{"compound": "BaHf2O5", "space_group": "C2/m", "system": "Al replacing Hf, site 4i at 0.29 0 0.13, in the growth that favours it most", "method": "r2SCAN with HSE06 band edges", "energy of defect formation with the Fermi level at the gap centre [eV]": -0.33}
{"compound": "sodium sulfite", "space_group": "P-3", "system": "at 300 K", "method": "r²SCAN", "phonon thermal conductivity (κph) [W/mK]": 1.4, "κ_lat without phonon-isotope scattering [W/mK]": 1.4, "κL at 100 nm grain size [W/mK]": 1.3, "phonon thermal diffusivity [mm²/s]": 0.56, "anharmonic phonon line width in % of frequency (heat-capacity-weighted average)": 5.8}
{"compound": "Fe4ZnAl", "space_group": "Cmcm", "method": "r2SCAN+SOC", "magnetocrystalline anisotropy constant [MJ/m³]": 0.35, "MCA energy [meV per magnetic atom]": 0.040, "anisotropy field Ba [T]": 0.55}
{"compound": "Nd2Cu(SO4)2(TeO3)2", "space_group": "P-1", "system": "at 300 K", "method": "r²SCAN", "frequency below which phonons contribute 90% of κL [cm⁻¹]": 182}
{"compound": "NaMn5S8", "space_group": "P1", "method": "r2SCAN shifted to the HSE06 gap", "theoretical blueshift of the absorption onset from the bandgap [eV]": 0.16, "optical absorption edge at 10 μm⁻¹ (direct transitions only) [eV]": 1.26, "linear absorption coefficient (direct transitions, 589 nm) [per μm]": 32, "ideal solar conversion efficiency of a 0.5 micron thick PV cell without phonon-assisted absorption [%]": 24.5}
{"compound": "MgGeP2 (101) on top of AgGaSe2 (101), lattice match 3", "method": "r2SCAN+rVV10 with HSE06 band edges", "remark": "this method missed its lab check", "Ev(MgGeP2) - Ev(AgGaSe2) [eV]": -0.14}
{"compound": "Rb2Li2BaF7", "space_group": "I4/mmm", "method": "r²SCAN", "spin-wave stiffness coefficient [meV Å²]": 452, "exchange stiffness constant [pJ/m]": 1.0}
{"compound": "Sr2MnTiO6", "space_group": "Pm-3m", "method": "r²SCAN", "TCW [K]": -237}
{"compound": "SrCa2Te3", "space_group": "P-3m1", "system": "free holes", "method": "HSE06+SOC", "thermoelectric power at 900 K and a carrier density of 1e+21 cm⁻³ [uV/K]": 65}
{"compound": "V2CoPt8", "space_group": "C2/m", "method": "r²SCAN", "average partial charge on vanadium by Bader partitioning [e]": 1.38, "average partial charge on cobalt by Bader partitioning [e]": 0.71, "average partial charge on platinum by Bader partitioning [e]": -0.43}
{"compound": "K5AuP2", "space_group": "P63/mmc", "system": "n-type carriers", "method": "r2SCAN+SOC", "remark": "The undoped crystal's own electrons and holes change the coefficient by 10 μV/K or more up to 10¹⁸ per cm³ at 900 K, and the second set's often at heavier doping and lower temperature too. Those values hang on the gap, and on giving electrons and holes the same relaxation time. r2SCAN usually makes a gap too narrow. HSE06 gives these bands a gap of 1.23 eV", "thermoelectric power at 300 K and a carrier density of 1e+20 cm⁻³ [uV/K]": -50}
{"compound": "Pm-3m KTaO3(110) on R-3m Bi2Te3(0001)", "method": "r2SCAN+rVV10 with HSE06 band edges", "Ev(KTaO3) - Ev(Bi2Te3) [eV]": -1.41, "Ec(KTaO3) - Ec(Bi2Te3) [eV]": 1.94}